Computed values

When the point defect Ta_i in ZB gallium arsenide (defect charge +2, spin moment 3 μB, phonon-electron scattering not included) is calculated with HSE06 (partly with r²SCAN force constants) + T-matrix and Boltzmann transport (remark: the same calculation in r2SCAN missed its lab check on dopants that give free carriers; the defect's scattering is probably a little low; leaves out scattering by the defect's spin or reorientation), the defect concentration nd that lowers κL by 10% at 300 K is 7.1e+18 per cm³ and the defect concentration nd that lowers κL by 50% at 300 K is 9.4e+19 per cm³.